First-principles data

Crystal  Space group  Case  Theory  Remark  Result
(101)-oriented α-cristobalite SiO2 with 4.9 × 10¹⁴ surface F atoms/cm²  -  N atom (bonded to 2 C and Zr, and to Si of the surface) of intact adsorbed Zr(NMe2)4, θ = 0.61 nm⁻²  r²SCAN ΔSCF on r²SCAN+rVV10 geometries  not checked against measurements; at best metastable, as a reacted form is lower  N 1s BE shift vs. N bonded to 2 C and Zr in TDMAZ vapor 2.40 eV; N 1s core-level shift in the initial-state approximation, referenced to N with 2 C and one Zr as bonded neighbors in gaseous Zr[N(CH3)2]4 2.85 eV; final-state contribution to the N 1s core-level shift vs. N bonded to 2 C and Zr in gas-phase Zr(NMe2)4 -0.45 eV
fifth intermediate in the aqueous cleavage of the Si-N bond of Si(NHSiH3)(NH2)2-NH2 (a cluster model of silicon nitride) by two HF  -  3 further explicit waters, etchant at 1 mol/L, its parts already together, associative path; at this point: adduct  ωB97M-V/SMD//B3LYP-D4  -  Wiberg bond index of the Si–N bond to the leaving group 0.43; intrinsic atomic orbital (IAO) charge on the Si center 1.75 e; IAO charge on the leaving N -0.74 e
ZrF4 (amorphous)  -  reaction Zr* + 4 F* + 2 NH3(g) → Zr vacancy + ZrF4(NH3)2(g) at a top Zr atom (originally bonded to 6 F), in-plane supercell area: 1.39 nm2  r²SCAN+rVV10  not checked against measurements; one site of one small amorphous model  overall reaction energy per atom removed 1.06 eV
In2O3 in the amorphous state  -  In atom (bonded to 6 O; 3.12 Å from the defect) at an O vacancy (charge +2; the missing O was bonded to 3 In; nearest metals In at 2.2 Å, In at 2.3 Å, In at 2.4 Å, In at 3.1 Å and In at 3.2 Å)  r²SCAN  not checked against measurements; a learned potential made the glass; without the cell's charged background, about 0.2 eV higher per unit of positive charge; with the core hole its sign may differ  In 1s binding energy shift in the initial-state approximation, relative to the In mean in the pristine film 0.01 eV; change in the atom's initial-state In 1s binding energy on introducing the defect -0.07 eV
gas-phase dissociation PtHMe(cod) → PtHMe + cod  -  cod: 1,5-cyclooctadiene  ωB97M-V//ωB97X-D3(BJ)  not checked against measurements  ΔE_diss(0 K) 2.59 eV
Ni substituting for one Ti atom at a depth of 3.1 Å in Si/Ti-terminated TiSi(210)  -  b < c < a setting  r²SCAN+rVV10 on rescaled rev-vdW-DF2 geometries  the same calculation in rev-vdW-DF2 missed its lab check on pure metals  ΔE_subst with ferromagnetic Ni(s) as source and Ti(s) as sink 2.38 eV; segregation energy ΔE_seg referenced to a like site 5.1 Å beneath the surface (negative values favour this site) -0.04 eV
zinc-blende gallium arsenide  -  zinc–vacancy complex (Zn(Ga)–v(As)), charge -1, spin 1/2, about Cs symmetry, nucleus: Ga with 3 As at 2.49 Å, with the most spin  DD-PBE0 on HSE06 geometries  this charge is never the stable one  net spin within the atom's Voronoi cell 0.365 electrons
a Si dangling bond (backed by two O and one Ge) near the interface of SiO2 on Ge(001)  -  1.1 Å into the amorphous SiO2 from interface 2, total charge 0, reaction: Si• + H2 → Si-H + H  HSE  one path at one site in one model; the dangling bond's spin starts on another atom; the bonds that change differ from those named; the released atom ends up bonded, not free; this method missed its lab check  ETS − EIS 1.61 eV; activation energy of the reverse reaction 1.42 eV; energy difference between final and initial states, E_f − Ei 0.19 eV
antipolar orthorhombic (Pbca) Hf0.5Zr0.5O2 with Ga on 12.5% of the cation sites and compensating vacancies on 3.12% of the O sites  -  clamped to the polar phase's (001) plane at 0% biaxial strain, in its own lowest orientation, one quasi-random Hf14Zr14Ga4O62 cell  r²SCAN+rVV10  not checked against measurements  calculated energy gap (counting any defect levels) 4.33 eV
cubic ordered ZnSe0.25S0.75  P-43m, #215  cobalt interstitial (Co(i)), alloy with an ordered atomic arrangement  DD-RSH-CAM  a lower state may be missing; less sure for a partly filled d or f shell; this method missed its lab check  (+2/+1) defect level above the top of the valence band 1.85 eV; (+2/+1) defect level below the bottom of the conduction band 1.86 eV
alpha-tin monoxide  -  hydrogen–hydrogen complex (H(i)–H(i)), charge state 0, C_4v symmetry  HSE06 at r²SCAN's lattice  -  bond length r(H–H) in the defect center 0.754 Å
amorphous In-Ga-Zn-O (In:Ga:Zn = 5:1:6)  -  Zn atom (bonded to 5 O; 3.96 Å from the defect) at an O vacancy (charge 0; the missing O was bonded to 4 Zn; nearest metals Zn at 1.6 Å, Zn at 1.6 Å, Zn at 1.7 Å, Zn at 2.1 Å and Ga at 3.5 Å)  LAK on r²SCAN geometries  such values missed their lab check; a learned potential made the glass  QCC C_Q for Zn-67 19.6 MHz